First-principles data

Calculations on AgCuZnGeTe4 (space group I-4, tetragonal) with r²SCAN+rVV10 yield a shear modulus of 20 GPa and a Young's modulus of elasticity of 54 GPa.
Calculations on KCOF3 (space group P21/c, monoclinic) with HSE06 yield a calculated smallest valence-to-conduction band separation at the same k-point of 8.83 eV.
With r²SCAN, we obtain for Ti3InN (space group Pm-3m, cubic) a maximum magnetic moment on an individual atom of 0.38 Bohr magnetons, a μ0M of 0.00 T, a magnitude of the spin polarisation P at the Fermi energy of 0.00 % and a lowest energy among non-FM spin configurations, referenced to FM of -14 meV per magnetic atom.
With r²SCAN, we obtain for Sc8Ti9SnB36 (space group R-3m, rhombohedral) a shear modulus of 224 GPa and a Young's modulus of elasticity of 500 GPa.
With HSE06, we obtain for Ba5(BO3)3(CN) (space group C2221, orthorhombic) a calculated smallest valence-to-conduction band separation at the same k-point of 5.12 eV, a calculated electronic band gap Eg with SOC included of 5.11 eV, a mass per unit volume of 4.76 g/cm³ and a decomposition energy (negative if stable) of 29 meV per atom.
Calculations on P in an interstitial position in Sc4HfN5 (space group Immm, orthorhombic) with r²SCAN yield a change in total magnetic moment of the cell on adding one P atom of 0.00 Bohr magnetons.
With r²SCAN, we obtain for the LaCuIn (20-21) surface (space group P-62m, hexagonal) a surface formation energy of 1.0 J/m2.
With PBEsol, we obtain for Sc3Ge7 (space group Cmmm) a shear modulus of 51 GPa and a Young's modulus of elasticity of 128 GPa.